Formula	Symmetry	Case	Method	Result
Pb₂Hg₂SSe₃	P3m1	-	GGA-PBEsol	V/N 32.2 Å^3/atom
Zr2Mn6B	Fm-3m	-	N12	total magnetic moment per atom 1.15 μ_B/atom
VO₂	Fm3̄m	-	r²SCAN	density of states within about 0.2 eV of the Fermi energy 0.636 states/eV per atom; average electron speed at the Fermi level 1.473 10⁵ m/s; spin polarization near the Fermi level 100 %; modulus of rigidity (Hill average) 96.08 GPa; Young's modulus (Voigt–Reuss–Hill average) 258.1 GPa; elastic stiffness constant C11 502.0 GPa
YFe2GeP	I4mm	-1.2% uniaxial strain along [110]	GGA-PBEsol	V/N 14.3 Å^3/atom